compound	symmetry	system	theory	remark	result
trigonal Bi4Sb2Se3	P-3m1	-	rVV10	without LO-TO splitting	top optical phonon 145 cm-1
tetragonal CsKTeBr4I2	I-4m2	-	r2SCAN	-	hole mass (harmonic mean over directions) 1.041 m_e; highest zone-centre vibration of the computed cell 184.8 cm⁻¹
Ba2CaZn3O3S3	R3	-	PBEsol	-	mean electronic relative permittivity 5.175; long-wavelength refractive index (mean over directions) 2.275; birefringence (extraordinary less ordinary index) -0.246
rhombohedral calcium nickel silicide (CaNiSi2)	R3m	-	PBEsol	-	elastic Debye temperature 460.5 K
orthorhombic barium chloride (Ba2Cl5)	Ibam	-	PET-MAD-S 1.6 (machine-learned potential)	-	energy of formation -2.52 eV/atom
CaCoCu2O4	P4/mmm	-	r2SCAN	doubtful; without LO-TO splitting	top optical phonon 599 cm-1
tetragonal Zr3MoPt2 intermetallic	P4/mmm	-	r2SCAN	-	energy of formation -0.74 eV/atom
tetragonal cadmium diarsenide	I4122	under 4.5 GPa pressure	PBEsol	-	shear modulus (Hill average) 16.74 GPa; Young's modulus (Hill average) 46.31 GPa; elastic constant C11 65.36 GPa; elastic constant C12 61.63 GPa; elastic constant C13 60.99 GPa